{"formula": "TiSnSe₂Te₂", "case": "sheet, on the lattice of HfSnSe2Te2", "xc": "DFT-r2SCAN", "calculated electronic band gap [eV]": 0.00}
{"formula": "ordered NiGe₀.₂₅Si₀.₇₅", "sg": "R3", "xc": "DFT-r2SCAN", "E_f [eV/atom]": -0.28}